compound, space group, system, theory, remark, number of unpaired electrons (q = +1), number of unpaired electrons (q = 0), number of unpaired electrons (q = -1), "m_loc(Ir), q = 0, PAW-sphere projection [Bohr magnetons]"
tetragonal GeSi3, No. 115, "Ir_Si, an ordered alloy, on the 1c site with 4 Si neighbours at a mean 2.36 Å", r2SCAN meta-GGA, the spin is unsure, 0.0, 1, 0.0, 0.21